(11-20) ordered InAs$_{0.2}$Sb$_{0.8}$ surface in #166, 6.3 Å film
functional: rev-vdW-DF2
remark: doubtful: it includes the strain energy of another functional's geometry
surface energy per unit area: 0.52 J m-2

Fe3Ni2Cu in C2
functional: HSEsol
density of states N(E) averaged over approximately E$_{F}$ ± 0.4 eV: 0.339 states/eV per atom
spin polarisation in the vicinity of the Fermi level: -38.24 %
max. atomic spin moment m$_{s}$: 3.251 μB

corundum-type dititanium trioxide, In at the Ti position (InTi), 1 in 16
functional: r2SCAN+rVV10
density of states N(E) averaged over approximately E$_{F}$ ± 0.4 eV: 0.484 states/eV per atom

CdHgSTe in I212121, neutral Hg vacancy, 32-atom cell, from the pure elements
functional: LDA
remark: doubtful: it includes the strain energy of another functional's geometry
formation energy: 2.29 eV